First-principles data

compound & case & functional & remark & ΔBE(Ru 3d5/2) vs. the substrate peak [eV] \\
\hline
bare RuAl(110) & surface Ru atom (bonded to H, 6 Al and 4 Ru, and to Ge of the adsorbate; 0.1 Å above the adsorbate-free surface's top heavy atom; one of 2 alike) beside reacted GeH4 (split into GeH2 (on Ru) and 2 × H (on Ru)), coverage 1.00 per nm² & PBEsol ΔSCF on r2SCAN+rVV10 geometries & its lab check passed, but had no case like this; other products may be lower & 0.19 \\